DFT results

Formula & Case & Functional & Remark & Result \\
\hline
clean Si(111)-(2×2) with adatoms & reaction PH3(g) → PH2* + H* (dissociative adsorption; PH2 goes to the Si rest atom and H to the Si adatom) at an adatom and the nearest rest atom (bare Si and bare Si), 1.54 nm² surface cell & RPBE//r2SCAN+rVV10 & not checked against measurements; the path was followed in a higher electronic state; the surface has already gained unpaired spins & adsorption energy of the reactant before it reacts (negative values mean binding) 0.02 eV \\
amorphous SiO$_2$ with 4.1×10¹⁴ OH/cm² & reaction O-H* + SiMe3(OEt) → O-SiMe2(OEt)* + CH4 (first ligand exchange), 1.45 nm² surface cell & ωB97M-V//r2SCAN+rVV10 & not checked against measurements; one patch of a glass that a learned potential made & adsorption energy of the reactant before it reacts (negative values mean binding) -1.10 eV; reaction energy with both reactants and products at infinite separation -1.72 eV; reaction energy at the most stable site found, from separated reactants to separated products -2.19 eV; energy of reaction from isolated reactants to adsorbed products, before any product desorbs -1.86 eV; energy of desorption of the gaseous product 0.14 eV \\
chlorine-covered silicon (001) 2×1 surface & reaction SiH4(g) + Cl* → H* + SiH3Cl(g) (exchange with a surface group; the two bonds swap partners) at a surface Ge atom next to Ge, 2.36 nm² surface cell & RPBE//r2SCAN+rVV10 & not checked against measurements & adsorption energy of the reactant before it reacts (negative values mean binding) 0.07 eV \\
chlorine-covered germanium (001) 2×1 surface & reaction GeH2(g) + Cl* → GeH2Cl* (insertion in a surface bond) at a surface Ge atom, 2.56 nm² surface cell & RPBE//r2SCAN+rVV10 & not checked against measurements & adsorption energy of the reactant before it reacts (negative values mean binding) -0.50 eV; overall reaction energy, from the separated reactants to the product -1.60 eV \\
chlorinated m-HfO$_2$(-111), Cl areal density 9.2 × 10¹⁴ cm⁻² & ligand transfer Cl* + BBr3 → Br* + BClBr2, which hands Br to a top Hf atom (originally bonded to 4 O and 3 Cl), 1.31 nm² surface cell & r2SCAN+rVV10 & not checked against measurements; includes the strain of a crowded layer & ΔE$_{ads}$ before reaction (negative if bound) -0.38 eV \\
GaN(0001), with OH on three in four of the top Ga atoms and H2O on the rest & reaction O-H* + MoO2Cl2 → O-MoO2Cl* + HCl (first ligand exchange), 1.05 nm² surface cell & HSE06-D3(BJ)//r2SCAN+rVV10 & not checked against measurements; other bonds change too; the polar slab has an unscreened field & adsorption energy of the reactant before it reacts (negative values mean binding) -1.34 eV; reaction energy with both reactants and products at infinite separation -0.34 eV; energy of reaction from isolated reactants to adsorbed products, before any product desorbs -0.75 eV; energy of desorption of the gaseous product 0.41 eV \\
F-terminated 4H-SiC(0001) (one F per surface Si atom) & etch step (*C)3SiF + H(g) → (*C)2SiHF + *C• (H• breaking the Si-C back bond, from the Si side), 0.98 nm² surface cell & HSE06-D3(BJ)//r2SCAN+rVV10 & not checked against measurements; on the hexagonally stacked one of this polytype's two terraces & ΔE$_{ads}$ prior to reaction (< 0 when bound) -0.03 eV; energy of the product state with respect to the non-interacting reactants 0.98 eV \\
fluorinated wurtzite ZnO (10-10) surface with an F coverage of 11.9 nm⁻² & ligand transfer F* + SiBr4 → Br* + SiFBr3, which hands Br to a top Zn atom (originally bonded to 4 F and 1 O), 1.34 nm² surface cell & r2SCAN+rVV10 & not checked against measurements; the surface is metastable, as it has a lower form & ΔE$_{ads}$ before reaction (negative if bound) -0.60 eV; energy of the separated products relative to the separated reactants -1.26 eV; energy of reaction from the isolated reactants to the adsorbed products, without desorption -1.82 eV; ΔE$_{des}$ of the gaseous product 0.56 eV \\